Computed values

N,N'-dimethylacetamidine adsorbed on α-cristobalite SiO2(101) with 4.9 single silanols per nm², coverage 0.61 per nm², intact by r²SCAN+rVV10 (remark: at best metastable, as a reacted form is lower in r2SCAN+rVV10) → shortest hydrogen bond (O-H···N, from the surface's H to the acceptor) 1.43 Å, largest change in C-N bond length on adsorption -0.027 Å